First-principles data

When TiPtPb (F-43m) is calculated with RPA@r²SCAN, the heat of formation is -0.56 eV per atom. We ran HSE on Cu2ZnGeS4 (CZGS) (Ama2) and found that its energy per atom referenced to the I-42m atomic arrangement is 2.939 meV/atom. When FeCoNi2B4 (Pm) (-3% uniaxial strain along [100]) is calculated with GGA-PBEsol, the electronic density of states near the Fermi level (within about 0.2 eV) is 0.397 states/eV per atom, the E_strain is 8.883 meV/atom and the axial stress under uniaxial loading (tensile positive) is -12.60 GPa. We ran HSE03 on a two-dimensional (2D) nanosheet of CuCl2 (cupric chloride) (+2.4% in-plane uniaxial strain perpendicular to the shortest lattice vector) and found that its computed Eg is 2.19 eV. When Br4Cl2Na2Se (I4/m) is calculated with r²SCAN+D4, the atomic volume is 27.5 Å³ per atom. When intermetallic LaCuGa3 (I4mm) is calculated with DFT-LDA, the electronic density of states near the Fermi level (within about 0.2 eV) is 0.332 states/eV per atom. When Gd2CuO4 (gadolinium cuprate) (I4/mmm) (P = 8 GPa) is calculated with PBEsol+DMFT, the maximum dynamically screened moment of a d shell in the paramagnetic state is 0.197 μ_B, the highest instantaneous on-site magnetic moment of the d electrons is 0.785 μ_B and the quasiparticle mass enhancement 1/Z is 1.862. When intermetallic Ni2AgCu2In (P-6m2) is calculated with GGA-PBEsol, the heat of formation is 0.14 eV per atom.